Simulation summary

r²SCAN gives Hf on an interstitial site at the Shockley partial with a 90° angle between Burgers vector and dislocation line in Si (elemental silicon) (#227) (Burgers vector 1/6⟨112⟩, line along ⟨110⟩, glide plane (111), core structure: glide set, with the double-period reconstruction, one defect per 15.4 Å of line) (remark: an electronic state is unsure) a nearest-neighbor distance of Hf at the dislocation core, charge state +1 of 2.57 Å, a Loewdin partial charge of the hafnium atom at the dislocation core, for overall defect charge +1 of 0.24 e, a Hirshfeld magnetic moment of Hf at the dislocation core in charge state +1 of 0.30 μ_B, a distance of the lowest-energy site from the dislocation core centre, charge state +1 of 1.8 Å and a Voronoi excess volume, before segregation, of its most favourable core site at charge +1 of 3.1 %.